Calculated properties

With r2SCAN+rVV10, we obtain for a Mo_Cr center in C15 NbCr2 (#227) (1/16 substitution) (remark: doubtful: it includes the strain energy of another functional's geometry) a ΔE_sub of 0.1 eV. With DFT-LDA, we obtain for an In_Sc× center (site 1 of 2) in YScInN3 (#156) (vs. pure elements, 36 atoms/cell) (remark: doubtful: it includes the strain energy of another functional's geometry) a defect formation enthalpy ΔH_f of 4.7 eV.